First-principles data

When a free-standing (112) film of 8 cation layers cut from tetragonal (P42/nmc) ZrO2 (indexed on a 3.6 × 3.6 × 5.2 Å cell, with 2 H2O taken up on each face per 37 Å² cell) is calculated with r2SCAN+rVV10 (remark: not checked against measurements; it may have no barrier to the lower form; only metastable), the average bond length of 3-fold coordinated surface O is 2.10 Å, the average Bader charge of 3-fold coordinated surface O is -1.32 e, the mean OH–cation bond distance for surface OH with 1 cation neighbour is 1.99 Å, the net Bader charge averaged over surface OH units each bonded to 1 metal ion is -0.67 e, the ⟨dM–OH⟩ for surface μ_3-OH is 2.35 Å and the mean Bader charge qB of surface OH species shared by 3 metal centres is -0.70 e.
When one added water molecule (whole or as two hydroxyls) in amorphous In-Zn oxide (In:Zn = 1:5) (at a site beside a void where it rests at charge 0 as two hydroxyls, with O bonded to Zn at 2.05 Å, Zn at 2.06 Å, Zn at 2.21 Å, and O bonded to Zn at 1.95 Å, Zn at 2.01 Å, Zn at 2.05 Å, Fermi level at the conduction band minimum, against water vapour) is calculated with HSE06 (remark: a learned potential made the glass; not checked against measurements, and a related check on crystals missed; without dispersion; one site in one model; includes a lasting rearrangement of the glass), the charged-state formation energy (q = 0) is -0.02 eV.
When ordered Be-for-Al substitution (1 per 8 Al sites) in aluminium nitride (#186) (WZ structure, P3m1 Al7BeN8 cell, charge state q = 0, tension ∥ [0001], other σij = 0) is calculated with PBEsol, the true tensile stress at 12.5% strain is 31.9 GPa.
We ran RPBE//rev-vdW-DF2 on AlH2I* → AlH2* + I* on Mo(110) and found that its energy of the activated complex relative to the reactant in the gas phase is -2.79 eV.
We ran scalar-relativistic Hartree-Fock on a two-atom system of uncharged Mn and Hg in free space (lowest-energy electronic solution found, head-on encounter, energy as ECM) (remark: not checked against measurements) and found that its closest-approach distance at 1 eV is 2.557 Å, its closest-approach distance at 3 eV is 2.155 Å, its closest-approach distance at 10 eV is 1.775 Å, its closest-approach distance at 30 eV is 1.470 Å, its closest-approach distance at 100 eV is 1.146 Å and its closest-approach distance at 300 eV is 0.883 Å.
When the reaction SiClI2* → SiI2* + Cl* on Si-terminated NbSi2(10-12) is calculated with rev-vdW-DF2, the dTS(Cl-Si), breaking bond is 2.73 Å, the magnitude of the imaginary vibrational wavenumber at the saddle point, slab kept rigid is 104 cm⁻¹, the total net Bader charge of the adsorbed species in the TS geometry is -0.75 e and the E_ZPE(TS) − E_ZPE(IS) is -0.02 eV.
We ran scalar-relativistic Hartree-Fock on a two-atom system of uncharged H and As in free space (lowest-energy electronic solution found, head-on encounter, energy as ECM) (remark: not checked against measurements) and found that its closest-approach distance at 1 eV is 1.118 Å, its closest-approach distance at 3 eV is 1.038 Å, its closest-approach distance at 10 eV is 0.883 Å, its closest-approach distance at 30 eV is 0.689 Å, its closest-approach distance at 100 eV is 0.4562 Å and its closest-approach distance at 300 eV is 0.2921 Å.
When an O atom (bonded to 1 Si at 1.53 Å; 0.0 Å from the defect's centre; 3.6 Å into the amorphous SiO2 from the interface) at an O dangling bond (backed by one Si) (charge -1; 3.6 Å into the amorphous SiO2 from the interface) in a stack of SiO2 on (110) silicon (model 2) is calculated with PBEsol ΔSCF on HSE06 geometries (remark: atoms' shifts narrowly missed their lab check; one small model of the interface), the ΔEB(O 1s) referenced to the average line position inside the a-SiO2 layer without the defect is -4.72 eV, the O 1s core-level shift in the initial-state approximation, relative to the average for atoms inside the amorphous SiO2 in the absence of the defect is -4.06 eV and the final-state relaxation component of the oxygen 1s photoemission shift from the average line inside the amorphous SiO2 before the defect is introduced is -0.66 eV.
We ran PBEsol on polar Pca2₁ ZrO2 containing Ga on 6.25% of cation sites together with compensating O-site vacancies on 1.56% of O sites (fully relaxed at zero stress, one Zr30Ga2O63 special quasirandom structure, uniform switching path that exchanges the polar and spacer layers) (remark: not checked against measurements) and found that its ferroelectric switching barrier is 30.1 meV per formula unit, its relative energy of the reversed state (initial state = 0, dopants not redistributed) is 21.6 meV per formula unit and its switched charge density along c divided by two (Ps) is 44.7 μC/cm².
When Ir(EtCp)(cod) adsorbed on Si-terminated IrSi(011) (axes b < a < c) (cod: 1,5-cyclooctadiene) is calculated with rev-vdW-DF2 (remark: this method missed its lab check on binding energies), the adsorption free energy in the harmonic approximation at 200 °C and 10 Pa is 0.10 eV, the adsorption free energy in the harmonic approximation at 300 °C and 10 Pa is 0.40 eV and the adsorption free energy in the harmonic approximation at 400 °C and 10 Pa is 0.70 eV.
When Fe on the Si site in 4H-carborundum (#186) (4H polytype, charge -2, spin 2, on the hexagonal site of Si, about Cs symmetry, nucleus: Si with 4 C at 1.82 to 1.91 Å, 3.07 Å from the atom with the most spin, mean of 2 alike, the lower in isotropic coupling's size of 2 such) is calculated with HSE06 (remark: sensitive to the k-mesh; the isotropic part lacks core polarization), the weakest principal silicon-29 hyperfine coupling is -2.03 MHz, the median-magnitude eigenvalue of A(²⁹Si) is -2.34 MHz and the largest-magnitude principal value of the ²⁹Si hyperfine tensor is -3.59 MHz.
When Al on the B site in hexagonal boron nitride is calculated with r2SCAN+rVV10, the number of unpaired electrons (q = +1) is 1, the number of unpaired electrons (q = 0) is 0.0 and the number of unpaired electrons (q = -2) is 0.0.
When a substitutional Mg dopant in cubic diamond (carbon) (S = 1/2 center, net charge -1, symmetry ~C3v) is calculated with HSE06, the net spin magnetization summed over all C sites is 0.94 electrons and the net spin magnetization summed over all Mg sites is 0.06 electrons.
When MoCl5 adsorbed on a full inhibitor layer of butylphosphonic acid (bound by BuPO3H2 + OH* → PC4H10O3* + H2O; 3.4 per nm²) on OH-terminated amorphous TiO2 (4.1 OH nm⁻²) (simulation cell cross-section 1.46 nm²) is calculated with r2SCAN+rVV10 (remark: one patch of a glass that a learned potential made), the nearest-neighbour distance from the molecule's Cl to inhibitor H is 2.58 Å, the z(Mo, precursor) − z(top heavy atom, undisturbed layer) is -0.5 Å and the net Bader charge on the adsorbed molecule is 0.00 e.
When an In atom (neighbours O at 2.06, 2.10, 2.13, 2.18 and 2.21 Å; nearest metal Zn at 3.09 Å; 2.35 Å from the defect) at an O vacancy (charge +1; the missing O was bonded to 2 In, 1 Ga and 1 Zn; nearest metals Zn at 2.2 Å, In at 2.3 Å, In at 2.3 Å, Ga at 2.5 Å and Zn at 3.3 Å) in InGaZnO4 in the amorphous phase is calculated with HSE06 on r2SCAN geometries (remark: not checked against measurements; a learned potential made the glass; the structure isn't a minimum in HSE06; it may ionize in a larger cell; this method's Ga and In couplings were 30 to 70% too small in two measured radicals; the isotropic part lacks core polarization; this form is never the stable one in HSE06), the isotropic hyperfine parameter a for In-115 is 117 MHz, the ¹¹⁵In hyperfine interaction along the principal axis of weakest coupling is 115 MHz, the principal hyperfine parameter Aii of ¹¹⁵In (second largest in magnitude) is 116 MHz and the principal ¹¹⁵In hyperfine coupling constant of greatest magnitude is 119 MHz.
We ran r2SCAN on HSE06 geometries on a vanadium interstitial defect in diamond cubic elemental silicon (#227) (charge +2, spin 3/2, about Td symmetry, nucleus: V with 10 Si at 2.47 to 2.76 Å, part of the defect and with the most spin) (remark: not checked against measurements) and found that its ⁵¹V quadrupolar coupling constant is 0.00 MHz.